Q: What does PBE+D3(BJ) give for MgHgCl4 [P-4m2, #115]?
A: The volume is 27.1 Å³ per atom.